When As-site S (S_As) (site 2 of 2) in monoclinic In₂Ga₅P₅As₂ [Cm] (substitution level 1/6) is calculated with DFT-PBE (remark: doubtful), the substitution energy E_sub is 0.27 eV.
When P-site Si (Si_P) in trigonal gallium phosphide [P3m1] (substitution level 1/18) is calculated with DFT-PBE (remark: doubtful), the substitution energy E_sub is 1.73 eV.
We ran AM05 on V substituting for Ti (site 2 of 2) in La2Ti2O7 [Cmc21] (1 in 8) (remark: doubtful: it includes the strain energy of another functional's geometry) and found that its substitution energy E_sub is 2.29 eV.
We ran DFT-PBEsol on Ni-site Cr (Cr_Ni) (site 1 of 2) in rhombohedral Ni₂HfTiO₆ [R3] (substitution level 1/8) and found that its substitution energy E_sub is -2.20 eV.
We ran MACE-MPA-0 (machine-learned potential) on Ta-site Hf (Hf_Ta) (next to 7 Ge and 3 Si) in monoclinic Ta₃Ge₅Si [C2] (substitution level 1/9) and found that its substitution energy E_sub is -0.43 eV.
We ran DFT-PBEsol on Ti substituting for Hf in C15 HfZn2 [Fd-3m] (1 in 8) (remark: doubtful) and found that its substitution energy E_sub is -0.08 eV.
When Te-site Cl (Cl_Te) (3-fold site) in rhombohedral PbSb₂Te₄ [R3̄m] (substitution level 1/16) is calculated with r2SCAN+rVV10, the substitution energy E_sub is -0.13 eV.
When Sc-site Ca (Ca_Sc) in rhombohedral ScIn₃O₆ [R3] (substitution level 1/4) is calculated with DFT (LDA) (remark: doubtful: it includes the strain energy of another functional's geometry), the substitution energy E_sub is 4.28 eV.
We ran DFT-PBE on P-site Se (Se_P) (4-fold site) in rhombohedral InBP₂ [R3m] (substitution level 1/14) and found that its substitution energy E_sub is 0.40 eV.
We ran PBE+D3(BJ) on N substituting for S (site 3 of 3) in W2S3Se [P3m1] (1 in 12) and found that its substitution energy E_sub is 1.69 eV.
We ran MACE-MPA-0+D3(BJ) (machine-learned potential) on N-site O (O_N) (site 4 of 8) in monoclinic ordered Si₁.₅Ge₁.₅N₄ [Cc] (substitution level 1/16) and found that its substitution energy E_sub is -1.70 eV.
We ran DFT-PBEsol on As substituting for Si (site 2 of 2) in Ge5Si [P3m1] (1 in 6) and found that its substitution energy E_sub is 0.38 eV.
We ran PBE+D3(BJ) on Te substituting for S in WSeS [P-6m2] (1 in 8) and found that its substitution energy E_sub is 1.35 eV.
When S-site As (As_S) (site 1 of 3) in monoclinic Cd₄ZnS₃Se₂ [Cm] (substitution level 1/9) is calculated with MACE-MPA-0 (machine-learned potential), the substitution energy E_sub is 1.38 eV.
When Ge-site P (P_Ge) in trigonal ordered Sn₀.₅Ge₀.₅ [P3̄m1] (substitution level 1/18) is calculated with DFT-PBEsol, the substitution energy E_sub is 0.50 eV.
When S substituting for Cl in Na3OCl [Pm-3m] (1 in 8) is calculated with DFT-PBEsol, the substitution energy E_sub is 2.52 eV.
When O-site F (F_O) (3-fold site) in rhombohedral MgZnGe₂O₆ [R3] (substitution level 1/24) is calculated with DFT-r2SCAN, the substitution energy E_sub is 1.61 eV.
We ran PET-OMat-S (machine-learned potential) on Y-site Zr (Zr_Y) (site 3 of 3) in rhombohedral Y₃Sc₄N₇ [R3m] (substitution level 1/9) and found that its substitution energy E_sub is -0.87 eV.
When S-site I (I_S) (next to 3 In) in rhombohedral InGaSSe [R3m] (substitution level 1/8) is calculated with r2SCAN+D3(BJ), the substitution energy E_sub is 1.58 eV.
When Ba-site La (La_Ba) in hexagonal BaScGeH [P6̄m2] (substitution level 1/8) is calculated with revPBE (remark: doubtful: it includes the strain energy of another functional's geometry), the substitution energy E_sub is -0.10 eV.
We ran DFT-PBEsol on In substituting for Si (next to 4 Si) in Si5C3 [P-43m] (1 in 20) and found that its substitution energy E_sub is 3.89 eV.
When As-site S (S_As) in trigonal Mg₂AsCl [P3m1] (biaxially strained by -1.2% in the ordered crystal's own (0001) plane, 1 out of 9) is calculated with DFT-PBEsol (remark: doubtful), the substitution energy E_sub is -0.47 eV.
We ran DFT-PBE on La-site Y (Y_La) in rock-salt lanthanum monotelluride (substitution level 1/16) and found that its substitution energy E_sub is 0.61 eV.
We ran PET-OMAD-S (machine-learned potential) on V substituting for Ti in Ti2CGe MAX phase [P63/mmc] (1 in 16) and found that its substitution energy E_sub is 0.67 eV.